Compound  Space group  Case  Method  Remark  Result
Sc2In2GaN5  Cm, #8  -  DFT-PBEsol  -  compression modulus 196 GPa
RhRu2Ag  P3m1, #156  -  PET-OMat-S (machine-learned potential)  -  cell volume per atom 15 Å3/atom
Ag2AuSn  Pmmn, #59  -  DFT-PBEsol  -  cell volume per atom 18 Å3/atom
HfZrN2  P-6m2, #187  -  DFT-PBE  doubtful  average Fermi velocity 5.674 10⁵ m/s
In2B2N3P  P3m1, #156  -  rVV10  -  density of states within about 0.2 eV of the Fermi energy 0.282 states/eV per atom
MgInAlO4  R3m  at 6 GPa  DFT-PBEsol  -  unit-cell parameter a 3.249 Å; cell length c 24.89 Å; density 5.038 g cm⁻³; mean nearest-neighbour distance 1.922 Å; shortest center-to-vertex distance in the Mg coordination polyhedron 1.937 Å; distance from Mg to its farthest first-shell neighbor 1.956 Å
Ge3SiC  R3m, #160  -  GFN1-xTB (tight binding)  -  compression modulus 85 GPa
LaPtInSi2  Pmm2, #25  +2% [100] uniaxial strain, lateral dimensions fixed  PET-OMat-S (machine-learned potential)  -  strain energy E_s 3.522 meV per atom; uniaxial stress σ (positive in tension) 2.665 GPa
Na2InClBr2  P3m1  -  DFT-PBE  -  formation enthalpy -1.4 eV atom⁻¹
SiGe5N8  Pm, #6  sheared by +2.25% between the [010] and [001] axes  DFT (LDA)  -  calculated E_g^dir 2.559 eV
PbBiSbSe4  R3m, #160  -  rev-vdW-DF2  -  density 7.102 g cm⁻³; mean nearest-neighbour distance 2.889 Å; unit-cell parameter a 4.172 Å; cell length c 39.74 Å; ⟨d_NN⟩ (Pb site, 3-fold coordination) 2.858 Å
ZrWN2  P-3m1, #164  -  DFT-r2SCAN  -  formation enthalpy -0.9 eV atom⁻¹
GeSi2N4  Imma, #74  +1.6% equibiaxial strain in (001), other strain components zero  DFT-PBE  -  strain energy E_s 8.669 meV per atom; average in-plane normal stress (+ tensile, − compressive) 9.219 GPa
zirconium monotelluride (ZrTe)  Fm-3m, #225  -  WC  -  density of states within about 0.2 eV of the Fermi energy 0.978 states/eV per atom
PbSiC2  P3m1  -1.5% biaxial strain in the (10-10) plane, other dimensions held  DFT-PBE  -  strain energy E_s 7.382 meV per atom; average in-plane normal stress (+ tensile, − compressive) -5.703 GPa
L12 ScPd3  Pm-3m, #221  -  DFT-PBEsol  -  formation enthalpy -0.9 eV atom⁻¹